{"formula": "SrV2O6", "sg": "#12", "case": "Sr interstitial, under the most favorable growth conditions for the defect", "xc": "r²SCAN with HSE06 band edges", "remark": "further charges may be stable; The perfect crystal gains by a distortion that a defect or a carrier set off in another calculation, so it is probably unstable at 0 K, and these numbers are for the undistorted form", "formation energy ΔE_f with the Fermi level at the center of the bandgap [eV]": 2.09}